ordered Cd₀.₅Hg₀.₅S (P4̄m2), Hg_S× defect, 32-atom supercell, elemental reference states by PBEsol => defect formation enthalpy ΔH_f 2.74 eV
ordered PtGe₀.₅Si₀.₅ (Pmc2₁), V_Ge× defect, 32-atom supercell, elemental reference states by LDA (remark: doubtful) => defect formation enthalpy ΔH_f 1.00 eV
InAlAsSb (R3m), V_As× defect, 28-atom supercell, elemental reference states by PET-MAD-S 1.6 (machine-learned potential) => defect formation enthalpy ΔH_f 1.10 eV
ordered InAs₀.₅Sb₀.₅ (R3m), In_As× defect (site 1 of 2), 32-atom supercell, elemental reference states by PBE (remark: doubtful: it includes the strain energy of another functional's geometry) => defect formation enthalpy ΔH_f 1.85 eV
ScIn₂AlN₄ (C2/m), V_Sc× defect, 32-atom supercell, elemental reference states by PBE (remark: doubtful: it includes the strain energy of another functional's geometry) => defect formation enthalpy ΔH_f 8.53 eV
ordered Ga₀.₅Al₁.₅O₃ (R3), V_Al× defect (site 3 of 3), 70-atom supercell, elemental reference states by PBEsol (remark: doubtful: it includes the strain energy of another functional's geometry) => defect formation enthalpy ΔH_f 12.31 eV
ScFeGe (P31m), V_Fe× defect, 27-atom supercell, elemental reference states by PBE => defect formation enthalpy ΔH_f 0.92 eV
MgLaAuAl (F-43m), neutral La-on-Al antisite, 32-atom cell, from the pure elements by revPBE => defect formation enthalpy ΔH_f 1.26 eV
ferroelectric LiTaO₃, V_O× defect, 40-atom supercell, elemental reference states by SevenNet-0+D3(BJ) (machine-learned potential) => defect formation enthalpy ΔH_f 6.19 eV
PbCdSnTe₃ (P3m1), V_Te× defect (next to 3 Pb and 3 Sn), 24-atom supercell, elemental reference states by PET-OMat-S (machine-learned potential) => defect formation enthalpy ΔH_f 1.57 eV
NbWS₂Te₂ (P6̄m2), W_Te× defect, 24-atom supercell, elemental reference states by r2SCAN+rVV10 (remark: doubtful: it includes the strain energy of another functional's geometry) => defect formation enthalpy ΔH_f 2.85 eV
rock-salt TaC, V_C× defect, Ta-rich limit, 32-atom supercell by PBE => defect formation enthalpy ΔH_f -0.84 eV
HfTa₂ZrSi₄ (Pmm2), V_Hf× defect, 32-atom supercell, elemental reference states by r2SCAN => defect formation enthalpy ΔH_f 2.49 eV
Ni₂B (I4/mcm), Ni_B× defect, B-rich limit, 24-atom supercell by PBE => defect formation enthalpy ΔH_f 2.85 eV
Si5C2Ge3 (C2), neutral Ge-on-Si antisite (site 2 of 3), 30-atom cell, from the pure elements by SevenNet-l3i5 (machine-learned potential) => defect formation enthalpy ΔH_f -0.08 eV
ordered AuCl₀.₅Br₀.₅ (I4₁md), Au_Cl× defect, referenced to the elemental phases, 32 atoms per supercell, biaxial ε_∥ = -2.4% in (001) by PBE => defect formation enthalpy ΔH_f 1.73 eV